Calculated properties

According to r2SCAN meta-GGA, Ca3Ag(CO3)4 [C2, No. 5] has a density of electronic states at ε_F of 0.15 per eV per atom.
According to r2SCAN meta-GGA, Y3Sc2S7 [C2/m, No. 12] has an electric field gradient V_zz at Sc of -0.53 ×10²¹ V/m², an EFG asymmetry parameter η at the Sc site of 0.00, a magnitude of the Sc quadrupole coupling constant of 2.82 MHz and a highest ν_NQR(Sc) of 0.604 MHz.
At the GW (G₀W₀@r2SCAN) level, ordered ZnSe0.25S0.75 [P-43m, No. 215] shows a theoretical E_g of 3.4 eV.
According to r2SCAN+rVV10, C4H7NO6 [P2_1/c, No. 14] has an electron effective mass m_e* along the b direction of 3.0 m0 and an effective electron mass in the c direction of 7.2 m0.